Task: estimate the RPBE//rev-vdW-DF2 result for *SiF3 → *SiF2 + *F over Mo(110).
Answer: intrinsic activation energy of the surface step, from the adsorbed reactant 0.66 eV

Q: What does r2SCAN+rVV10//rev-vdW-DF2 give for SiHCl_ads → SiCl_ads + H_ads on silicon-terminated TaSi2(10-12) (remark: the same calculation in rev-vdW-DF2 missed its lab check)?
A: The intrinsic activation energy of the surface step, from the adsorbed reactant is 0.02 eV.